Calculated properties

C3Se2Cl4 [P21/m], neutral Cl-on-Se antisite, 36-atom cell by DD-RSH-CAM → calculated occupied-unoccupied gap 1.958 eV, net spin magnetization integrated over the cell 1 Bohr magnetons, largest local magnetic moment (spin contribution) 0.231 Bohr magnetons
MnCa$_{2}$Br$_{6}$ [C2/m, no. 12], nanosheet, 2 ML by optPBE-vdW → electron effective mass 1.66 m_0
BiBa$_{7}$Sb$_{2}$O$_{2}$ [I4/mmm, no. 139], neutral Sb vacancy, supercell size: 24 atoms, reference: pure elements by MACE-MPA-0 (machine-learned potential) → energy of formation 3.69 eV
W$_{3}$NbS$_{8}$ [Pm, no. 6] by r2SCAN+D3(BJ) → DOS within ~0.4 eV of E$_{F}$ 0.252 states/eV per atom